Computed values

Al3Sc (scandium trialuminide) (space group Pm-3m), Cu3Au-type (L1_2), tensile loading in the [100] direction, zero transverse and shear stresses by r2SCAN → effective elastic modulus of the slowest sound wave at tensile strain ε = 10% 16.1 GPa, effective elastic modulus of the slowest sound wave at tensile strain ε = 12.5% -0.5 GPa
pristine surface of amorphous Al2O3, surface O atom (bonded to 2 Al; 0.9 Å below the surface's top heavy atom) by r²SCAN on r²SCAN+rVV10 geometries (remark: one small patch, and a learned potential made the glass) → O Bader charge (ground state) -1.62 e, Bader charge of O with the core hole (hole charge included) -0.88 e
two-atom system of uncharged As and Cs in free space, lowest-energy electronic solution found by scalar-relativistic r²SCAN → highest occupied orbital eigenvalue εH at 0.3 Å -3.17 eV, highest occupied orbital eigenvalue εH at 0.35 Å -2.41 eV, highest occupied orbital eigenvalue εH at 0.4 Å -2.61 eV, highest occupied orbital eigenvalue εH at 0.45 Å -3.64 eV, highest occupied orbital eigenvalue εH at 0.5 Å -2.85 eV, highest occupied orbital eigenvalue εH at 0.6 Å -3.93 eV
amorphous Ga2O3, Ga atom (bonded to 5 O; 3.99 Å from the defect) at an O vacancy holding one H (charge -1; as H on metal; the missing O was bonded to 3 Ga; nearest metals Ga at 1.6 Å, Ga at 1.6 Å, Ga at 2.1 Å, Ga at 3.3 Å and Ga at 3.4 Å) by r2SCAN (remark: such values missed their lab check; a learned potential made the glass; metals trap two of the electrons, and in HSE06 such forms are almost never as stable as charge +1) → ⁷¹Ga C_Q 13.8 MHz, electric field gradient asymmetry parameter 0.32